Computed values

compound & symmetry & case & method & remark & result \\
\hline
amorphous 3:1:1 indium-gallium-zinc oxide & - & O atom (neighbours Ga at 1.79 Å (which has 4 O), In at 2.06 Å (4 O), Zn at 2.08 Å (5 O); 3.28 Å from the defect) at an O vacancy holding one H (charge -1; as H on metal; the missing O was bonded to 3 In and 1 Ga; nearest metals Ga at 1.6 Å, In at 1.8 Å, In at 2.3 Å, In at 2.7 Å and In at 3.4 Å) & HSE06 ΔSCF on r2SCAN geometries & not checked against measurements; a learned potential made the glass; metals trap two of the electrons, and in HSE06 such forms are almost never as stable as charge +1; without the cell's charged background, about 0.2 eV higher per unit of positive charge & ΔE$_B$(O 1s) with respect to the pristine-film O average -0.14 eV \\
O$_4$SiZr & I4$_1$/amd, #141 & $\mathrm{P_{Si}}$-$\mathrm{H_{i}}$ associate, lowest-energy configuration for each charge state & HSE06 & not checked against measurements & (0/2−) transition level above the valence band 5.88 eV; rate of change with pressure of E$_T$ − E$_V$ for the (0/-2) level 28 meV/GPa; rate of change with pressure of E$_C$ − E$_T$ for the (0/-2) level 0 meV/GPa \\
beta-Ga2O3 & C2/m & Li on Ga's site next to S on O's site, charge +1, spin 1/2, on the Ga site with 4 O at a mean 1.84 Å and the O site with 3 Ga at a mean 1.91 Å, about C1 symmetry, nucleus: O with 1 Li at 1.79 Å and 2 Ga at 1.79 to 1.84 Å, 2.78 Å from the atom with the most spin & HSE06 & this charge is never the stable one & oxygen-17 hyperfine interaction tensor eigenvalue closest to zero -3.24 MHz; oxygen-17 hyperfine interaction tensor eigenvalue with the middle absolute value -3.44 MHz; principal component of A(¹⁷O) with the largest absolute value -19.3 MHz; core correction A$_{1c}$ to the ¹⁷O Fermi-contact hyperfine coupling 4.23 MHz \\
NTa & P$\bar{6}$m2, #187 & cleavage along a (10$\bar{1}$0) plane doped with F at N sites, WC-type structure, 2.95 F per nm² or 1 per 4 primitive cells of the plane, neutral cell, cut between atomic planes 1.70 Å apart, with N outermost on one side and Ta on the other, with F on the relaxed surface after cleaving & r²SCAN & r2SCAN probably overstates the clean faces' magnetism; the clean faces are a reconstruction, which may need heat to form & E$_{vac}$ − E$_F$ (of the face with F, on the side cut with N outermost) 3.63 eV \\
gaseous Y(NH2)(OiPr)2 & - & name: amidodiisopropoxoyttrium & ωB97M-V//ωB97X-D3(BJ) & - & contribution of yttrium 5s atomic orbitals to the molecular orbital holding the excess electron in the relaxed anion 44 %; contribution of yttrium 4d atomic orbitals to the molecular orbital holding the excess electron in the relaxed anion 17 %; residual weight of the relaxed anion's extra-electron orbital after projecting out the occupied free-atom shells 36 %; r$_{rms}$ (added-electron orbital, anion at its optimized geometry) 2.9 Å \\
C & Fd-3m & Ge on C's site next to O on C's site, charge +1, spin 1/2, about Cs symmetry, nucleus: C with 3 C at 1.48 to 1.50 Å, with the most spin & r2SCAN on HSE06 geometries & - & integrated spin magnetization in the atom's Voronoi volume 0.662 electrons \\
otherwise hydrogen-covered 4H-SiC(0001) & - & reaction H(g) + CH3* → CH2* + H2(g) (abstraction by a radical) at a surface Si atom, neighbouring Si site occupied by H, cell area 0.98 nm² & ωB97M-V//r2SCAN+rVV10 & not checked against measurements & ΔE$_{ads}$ before reaction (negative if bound) 0.04 eV; product-complex energy relative to the separated reactants (products adsorbed, not yet desorbed) -0.09 eV; energy cost of desorbing the gaseous product from the surface 0.04 eV \\
amorphous 2:3:1 indium-gallium-zinc oxide & - & Ga atom (bonded to 5 O; 3.66 Å from the defect) at interstitial H (charge -1; as H on metal; nearest metals Ga at 1.5 Å, Ga at 2.4 Å, Ga at 2.8 Å, Ga at 3.1 Å and Ga at 3.3 Å) & r²SCAN & not checked against measurements; a learned potential made the glass; usually not the lowest form at this charge; includes a lasting rearrangement of the glass; without the cell's charged background, about 0.2 eV higher per unit of positive charge; with the core hole its sign may differ & initial-state contribution to the Ga 1s binding energy shift from the average over Ga atoms in the defect-free film 0.18 eV; Ga 1s BE shift (initial state only, same atom, defective minus pristine) 0.24 eV \\